With PET-MAD-S 1.6 (machine-learned potential), we obtain for Hf3Si5Ge [C2] (on the lattice of Ti3Si5Ge) a B0 of 213 GPa.

Calculations on K3WO4F [P-43m, #215] with PET-OMat-S (machine-learned potential) yield a B0 of 26 GPa.

Calculations on Zr4PbC2Se [P-6m2, #187] (in the Zr4SnC2Se lattice) with r2SCAN yield a B0 of 149 GPa.

Calculations on Pd4NiAuSn2 [Pmmm, #47] with SevenNet-0 (machine-learned potential) yield a B0 of 140 GPa.

With PBEsol, we obtain for Ti5MoRh4 [P4/mmm, #123] a B0 of 204 GPa.

With PBEsol, we obtain for Fe3CoPdNi [P3m1, #156] a B0 of 206 GPa.

Calculations on Ni2RhAl3 [P3m1] with PBEsol yield a B0 of 155 GPa.

With r2SCAN, we obtain for L21 TiNi2Ga a B0 of 184 GPa.